{"compound": "cubic Na2O", "space_group": "Fm-3m", "system": "uniaxial [111] strain of +2.4%", "method": "r2SCAN meta-GGA", "lowest zone-center optical phonon frequency (negative if imaginary) [1/cm]": 240.5, "average high-frequency dielectric constant": 2.873, "static refractive index n(0) averaged over directions": 1.695}